Simulation summary

With LAK, we obtain for delta-AuSn (P6_3/mmc) a calculated VBM–CBM gap of 0.00 eV. Experimentally, AuSn (P63/mmc) has a band gap of 0 eV (B8_1, a metal, no gap).